Calculated properties

An O atom (bonded to 1 In, 1 Ga and 2 Zn; to 1 In, 1 Ga and 1 Zn without the defect; 3.05 Å from the defect) at an O vacancy (charge 0; the missing O was bonded to 1 In and 2 Zn; nearest metals Zn at 1.6 Å, In at 1.8 Å, Zn at 2.1 Å, Zn at 3.8 Å and In at 4.0 Å) in a-InGaZnO4 at a low density of 5.24 g/cm³ was studied in LAK on r2SCAN geometries (remark: such values missed their lab check; a learned potential made the glass), where its C_Q (e²qQ/h) of ¹⁷O equals -3.75 MHz.